Simulation summary

According to PET-MAD-S 1.6 (machine-learned potential), orthorhombic Zr<sub>5</sub>Nb<sub>3</sub>Pd<sub>2</sub> [Amm2, #38] has a Debye temperature (elastic) of 214.5 K. According to DFT-PBEsol, InGaAlN3 [P3m1] has a Debye temperature (elastic) of 547.2 K. At the DFT-PBEsol level, rhombohedral TiGe<sub>3</sub>C<sub>4</sub> [R3m, #160] shows a Debye temperature (elastic) of 615.5 K. According to MACE-MPA-0 (machine-learned potential), monoclinic SiGe<sub>9</sub> [Cm, #8] has a Debye temperature (elastic) of 345.7 K. At the PET-OMAD-S (machine-learned potential) level, Ga3InAsSb2P [Pm] shows a Debye temperature (elastic) of 260.4 K. At the SG4 level, rhombohedral CdSiCl<sub>6</sub> [R-3, #148] shows a Debye temperature (elastic) of 260.8 K. According to DFT-PBEsol, ZrTaNiSi3 [Amm2] has a Debye temperature (elastic) of 421.6 K. At the PET-OMat-S (machine-learned potential) level, orthorhombic In<sub>2</sub>Al<sub>2</sub>AsSb<sub>3</sub> [Pmm2, #25] shows a Debye temperature (elastic) of 234.5 K. According to DFT-r2SCAN, rhombohedral In<sub>4</sub>AlPSb<sub>4</sub> [R3m, #160] has a Debye temperature (elastic) of 223.6 K. According to HSE12, Ca2HFCl2 [P-4m2] has a Debye temperature (elastic) of 384.0 K. According to DFT-PBEsol, tetragonal ScHfTaO<sub>6</sub> [P4<sub>2</sub>nm, #102] has a Debye temperature (elastic) of 522.8 K. According to PET-OMat-S (machine-learned potential), orthorhombic GaAl<sub>2</sub>BAs<sub>4</sub> [Pmm2, #25] has a Debye temperature (elastic) of 398.3 K. According to DFT-PBEsol, tetragonal InY<sub>2</sub>Ag [P4/mmm, #123] has a Debye temperature (elastic) of 247.3 K. At the DFT-PBEsol level, Ti2GaN [R3m] shows a Debye temperature (elastic) of 630.0 K. At the DFT-PBEsol level, cubic InCuSn [F-43m, #216] shows a Debye temperature (elastic) of 217.2 K. According to DFT-PBEsol, monoclinic BaCaPd [P2<sub>1</sub>/m, #11] has a Debye temperature (elastic) of 149.5 K.